DFT results

crystal  space group  system  functional  remark  surface formation energy [J/m^2]
rhombohedral RaWF6  R-3m  (11-20) surface plane, 11.4 Å film  N12  doubtful: it includes the strain energy of another functional's geometry  0.16
Mn3Fe2Co2  R3m  (11-20) surface, 4.8 Å film  MACE-MPA-0 (machine-learned potential)  -  2.53
ZrTi2Nb6  C2/m  (001) surface, 14.0 Å film  WC  doubtful: it includes the strain energy of another functional's geometry  2.31
HfNb2Ga2  P4/mbm  (100) surface, 14.0 Å film  GGA-PBEsol  -  2.71
monoclinic V10Mo  C2/m  (100) surface plane, 15.9 Å film  HSE  doubtful: it includes the strain energy of another functional's geometry  2.78
rhombohedral FrOsF6  R-3  (11-20) surface plane, 12.1 Å film  r²SCAN  -  0.10
Hf4GaSnN2  P-6m2  (11-20) surface, 4.8 Å film  r²SCAN  -  1.74
rhombohedral SnGe4S2Se3  R3m  (11-20) surface plane, 3.9 Å film  GGA-PBEsol  -  0.24
Ga2Al3As4Sb  Imm2  (010) surface, 6.1 Å film  HISS  doubtful: it includes the strain energy of another functional's geometry  0.84
Pd2NiTe2  Ibam  (110) surface, 10.9 Å film  r²SCAN  -  0.77
hexagonal Zr4C2TeSe  P-6m2  (11-20) surface plane, 6.9 Å film  DFT-LDA  doubtful: it includes the strain energy of another functional's geometry  2.12
monoclinic AgCdInSe3  Cm  (010) surface plane, 8.5 Å film  PBEsol+D3(BJ)  doubtful: it includes the strain energy of another functional's geometry  0.58
Ca2LaIr  Pnma  (100) surface, 11.3 Å film  HSE  doubtful: it includes the strain energy of another functional's geometry  0.83
trigonal CaMg5As4  P-3m1  (11-20) surface plane, 8.6 Å film  rev-vdW-DF2  doubtful: it includes the strain energy of another functional's geometry  0.91
hexagonal CaZnGe  P63/mmc  (11-20) surface plane, 6.4 Å film  r2SCAN+SOC  doubtful: it includes the strain energy of another functional's geometry  1.21
trigonal BaGeOsO6  P312  (11-20) surface plane, 7.7 Å film  r2SCAN+rVV10  doubtful: it includes the strain energy of another functional's geometry  0.65